RbCsBr2F2 (Cmcm, #63); optB86b-vdW (remark: doubtful: it includes the strain energy of another functional's geometry); energy of mixing from RbBrF and CsBrF in the I4/mmm structure 7.580 meV/atom